Calculated properties

At the MACE-MPA-0 (machine-learned potential) level, BaSr2InGaSn2 (Imm2) shows a mixing energy relative to Ba3InGaSn2 and Sr3InGaSn2 in the Imm2 structure of 17.18 meV atom⁻¹.